Formula; System; Method; Remark; κ_Eck at 100 °C for the highest-lying TS; κ_Eck at 200 °C for the highest-lying TS; κ_Eck at 300 °C for the highest-lying TS; κ_Eck at 400 °C for the highest-lying TS
the gas-phase reaction Ru(cyclo[CHCHCHCHN])(EtCp) + SiH(NH2)3 → RuH(cyclo[CHCHCHCHN]) + Si(NH2)3(cyclo[C(CH2CH3)CHCHCHCH]); "second reactant: a molecular model of a hydride on nitride; surface modeled: silicon nitride"; ωB97M-V//ωB97X-D3(BJ); another of the model's groups binds in the highest saddle, which may lie too low; 1; 1; 1; 1
gas-phase reaction Ru(EtCp)(dmpd) + Si(OH)4 → Ru(OSi(OH)3)(EtCp) + Hdmpd; "second reactant: a molecular model of a silanol, in a model with no Si-H; surface modeled: silica; Hdmpd: 2,4-dimethyl-1,3-pentadiene, dmpd: 2,4-dimethylpentadienyl"; ωB97M-V//ωB97X-D3(BJ); -; 1; 1; 1; 1
gas-phase abstraction reaction of H atoms with WCl6 to give WCl5 and HCl; -; ωB97M-V//ωB97X-D3(BJ); -; 1.2; 1.1; 1.1; 1.1
the gas-phase silylation MoOCl3 + SiHCl3 → MoO(SiCl3)Cl2 + HCl; -; ωB97M-V//ωB97X-D3(BJ); -; 1.4; 1.2; 1.2; 1.1
bimolecular gas-phase exchange SiCl(CH3)3 + AlH3 → SiH(CH3)3 + AlH2Cl; -; ωB97M-V//ωB97X-D3(BJ); -; 1; 1; 1; 1
gas-phase reaction between MoO2I2 and SiH4 yielding the addition product MoH(O)(SiH3O)I2; -; ωB97M-V//ωB97X-D3(BJ); -; 1.1; 1.1; 1; 1
gas-phase reaction Hf(MeCp)2(CH3)2 + cyclo[CH2SiH2CH2SiH2] → Hf(CH2SiH2CH2SiH2CH3)(MeCp)2(CH3); "second reactant: a molecular model of a carbosilane ring of two Si; surface modeled: a low-k organosilicate"; ωB97M-V//ωB97X-D3(BJ); another of the model's groups binds in the highest saddle, which may lie too low; 1; 1; 1; 1
the gas-phase protolysis Pt(acac)2 + HCOOH → Pt(HCOO)(acac) + Hacac; Hacac: acetylacetone (enol), acac: acetylacetonate; ωB97M-V//ωB97X-D3(BJ); -; 1; 1; 1; 1